Sc<sub>2</sub>V<sub>2</sub>AsP<sub>3</sub>O<sub>16</sub> [Cm, No. 8] / PBEsol (remark: doubtful: the gap is so narrow that the bands may be crossed or inverted) / calculated band gap: 0.07 eV
InSn2 [I4/mmm], (001) surface, 22.1 Å film / LDA / calculated band gap: 0.00 eV
AuSn<sub>5</sub>P<sub>4</sub> [I4/mmm, No. 139] / SG4 / calculated band gap: 0.00 eV
Ca<sub>2</sub>PtPd [Fm-3m, No. 225] / optB88-vdW / calculated band gap: 0.00 eV
TlNi<sub>3</sub>O<sub>6</sub>(010) [C2/m, No. 12], 4.2 Å film / HSE06 / calculated band gap: 0.00 eV
Ti<sub>2</sub>MoAu(110) [P4/mmm, No. 123], 11.3 Å film / HSE06 / calculated band gap: 0.00 eV
K3Na3Bi2 [Cm] / PBEsol / calculated band gap: 0.00 eV
HfTaN(100) [P4/nmm, No. 129], 4.9 Å film / r²SCAN / calculated band gap: 0.00 eV